Simulation summary

- amorphous In-Ga oxide (In:Ga = 3:1), O atom (bonded to 3 In at 2.01 to 2.11 Å), defect-free, quenched sample 7: r2SCAN with semicore states (remark: such values missed their lab check; a learned potential made the glass) C_Q(¹⁷O) 5.65 MHz
- AlN(10-10) (clean surface), surface Al atom (bonded to 3 N, and to N of the adsorbate; 0.1 Å above the adsorbate-free surface's top heavy atom; one of 3 alike) beside reacted W(NtBu)2(NMe2)2 (split into C10H24N3W (on Al and N) and C2H6N (on Al)), adsorption density 0.59 nm⁻²: PBEsol ΔSCF on r2SCAN+rVV10 geometries (remark: its lab check passed, but had no case like this; its calibration, in a metal, may not carry over; other products may be lower) EB(Al 2p3/2) (adsorbate-free surface E_vac = 0, calibrated to one experimental line) 77.59 eV
- Cl-precovered Mo(110) (8.0 Cl per nm²) with adsorbed CH3CH2OH, surface cell area 1.12 nm²: rev-vdW-DF2 adsorbate net charge from Bader charge analysis 0.03 e, adsorption-induced work function shift Δφ -0.33 eV, highest harmonic wavenumber of the adsorbate 3055 1/cm
- β-N4Si3 [P63/m], interstitial Rh, charge -2, spin 1/2, about C3h symmetry, nucleus: N with 3 Si at 1.73 to 1.78 Å and 1 Rh at 2.55 Å, 2.55 Å from the atom with the most spin, mean of 3 alike: r2SCAN on HSE06 geometries (remark: this charge is never the stable one) quadrupolar coupling constant CQ for nitrogen-14 -1.65 MHz, net unpaired spin inside the atomic Voronoi polyhedron 0.056 electrons
- reaction MoH2Cp2* → MoH2(cyclo[CCHCHCHCH])(Cp)* + H* on Mo/N-terminated β-Mo2N(001): harmonic transition-state theory on optB88-vdW//rev-vdW-DF2 (remark: the same calculation in rev-vdW-DF2 missed its lab check on barriers; an adsorbate's ring lies on the surface, and has nearly left its metal; it probably has a faster way to split) log10 of the rate constant of the forward reaction in s⁻¹ at 200 °C 8.0, log10 of the rate constant of the forward reaction in s⁻¹ at 300 °C 8.8, log10 of the rate constant of the forward reaction in s⁻¹ at 400 °C 9.3, log₁₀(k_−1/s⁻¹), reverse step, per site with θ = 1 for each reacting adsorbate, T = 300 °C 5.3
- layered hexagonal phase of AlN containing beryllium at 16.7% and silicon at 16.7% of the cation sites, constrained to stay flat, zero external stress, random alloy modelled by one Al32Be8Si8N48 SQS: DFT-r2SCAN (remark: not checked against measurements) relative energy with respect to the wurtzite phase 315.5 meV per formula unit
- outward diffusion of O at the N-terminated ε-TaN(10-11) surface, absorbed O (up to 2.15 Å deep) to adsorbed, each in its lowest-energy site, 1.2 atoms/nm²: rev-vdW-DF2 + harmonic transition-state theory (remark: not checked against measurements; metastable, as a structure with a displaced host atom lies lower) log₁₀(k/s⁻¹) at 200 °C 11.3, log₁₀(k/s⁻¹) at 300 °C 11.6, log₁₀(k/s⁻¹) at 400 °C 11.8
- amorphous phase of In-Ga-Zn-O with 10:1:1 cation stoichiometry, O atom (bonded to 2 In and 1 Ga at 1.89 to 2.12 Å), undefected host, quenched structure no. 7: r2SCAN with semicore states (remark: such values missed their lab check; a learned potential made the glass) C_Q(¹⁷O) 4.08 MHz
- In2O3 (amorphous), reaction In-O + H2S → In-SH + H-O of one molecule with one In-O bond, representative scissile bond of 2.15 Å, attacked In center 6-fold coordinated by O, departing O 3-fold by In, angled 90° and 119° from that bond: rev-vdW-DF2 on r2SCAN+rVV10 geometries (remark: the same calculation in r2SCAN+rVV10 missed its lab check on reaction energies; a learned potential made the glass; other bonds change too; the search is unsure in glasses with a metal; the molecule falls apart with no barrier) product-state energy with the free molecule plus empty glass as the zero of energy (negative = more stable) 1.90 eV
- ferroelectric LiNbO3 [R3c], vanadium (V, which isn't a vacancy) on Li's site: DFT-r2SCAN (remark: this charge state isn't settled) shortest V–O separation, defect charge +4 1.77 angstrom, off-center distance of the V dopant, charge state +4 0.04 angstrom, shortest V–O separation, defect charge +3 1.79 angstrom, off-center distance of the V dopant, charge state +3 0.12 angstrom, shortest V–O separation, defect charge +2 1.94 angstrom, off-center distance of the V dopant, charge state +2 0.14 angstrom
- the reactant complex of the gas-phase oxidative addition W(CO)5 + HF → WHF(CO)5, singlet: PW6B95-D3(BJ)//ωB97X-D3(BJ) (remark: not checked against measurements) ΔH_298 with respect to the isolated reactants -42.7 kJ/mol
- corundum (Al2O3), pair made of a Ge atom occupying an Al lattice site and a Zn atom occupying an Al lattice site, charge -1, spin 1/2, about C3 symmetry, nucleus: Zn with 6 O at 1.93 to 2.22 Å, part of the defect, 2.8 Å from the atom with the most spin: PBEsol on HSE06 geometries (remark: this charge is never the stable one) CQ(⁶⁷Zn) 20.2 MHz, net unpaired spin inside the atomic Voronoi polyhedron -0.001 electrons